Simulation summary

Compound; Symmetry; Functional; Plasma frequency [eV]; Rms Fermi velocity [×10⁵ m/s]; Resistivity times mean free path [×10⁻¹⁶ Ω m²]; Lowest plasma frequency [eV]; Highest plasma frequency [eV]; Resistivity times mean free path along best axis [×10⁻¹⁶ Ω m²]
La₆As₃TeSe₂; No. 12; r2SCAN+rVV10; 3.70; 6.17; 23.2; 3.55; 3.86; 21.9
Ni₄Ca₃As₄; No. 71; DFT-r2SCAN; 3.45; 3.89; 16.8; 3.14; 4.01; 12.8